Simulation summary

compound, space group, case, functional, remark, electron affinity χ [eV], measured
Rb2TeO2F4, -, "(110)-oriented film, ~10 Å slab cut parallel to {10-10} of the hexagonal parent structure, with Tl occupying the outermost Rb sites", HSE, -, 2.81, -
MgCdSSe, No. 31, "(100) surface, 6.2 Å thick film", HSE, -, 3.31, -
theta-aluminum(III) oxide, -, "(100) surface, 11.5 Å thick film", GGA-PBEsol, -, 2.58, Al2O3 (amorphous): electron affinity = 3 eV
rhodium bromide (RhBr3), -, "S(Br) defect in a sheet, substitution level 1/24", GGA-PBEsol, -, 5.34, -
YLuS3, No. 63, "(110) surface, 14.3 Å thick film", mBEEF, -, 4.43, -
Rb2ReI6, Fm-3m, "(111) surface, 19.4 Å film", DFT-LDA, not the ground state, 4.87, -
La2RuAlO6, No. 148, "(11-20) surface, 11.1 Å thick film", r²SCAN+D3(BJ)-ATM, -, 3.98, -
Hf2SnS6, -, "neutral Va(Hf) defect in a sheet, 36 atoms per supercell", HISS, -, 5.42, -
Ba2SeTe, R-3m, "(11-20) surface, 4.8 Å film", r²SCAN, -, 1.57, -
ScAsSe, No. 62, "(001) surface, 18.1 Å thick film", HSE, -, 4.47, -
Zn2CdTe3, No. 36, "(100) surface, 13.1 Å thick film", HISS, -, 3.28, -
silver tetrathioarsenate (Ag3AsS4), No. 31, "(100) surface, 7.7 Å thick film", MS0, -, 4.01, -